The Ge–Ti complex (Ge_Al–Ti_Al) in AlN was studied in r2SCAN, where its transition level ε(2+/+) measured from the VBM equals 2.57 eV, its transition level ε(+/−) measured from the VBM equals 3.78 eV and its transition level ε(−/2−) measured from the VBM equals 4.80 eV. The N–Ti complex (N_O–Ti_Zr) in monoclinic ZrO2 (P21/c, #14) was studied in PBE0 (remark: N_O–Ti_Zr(+7) may not be converged; N_O–Ti_Zr(+5) may not be converged), where its transition level ε(7+/5+) measured from the VBM equals 0.70 eV.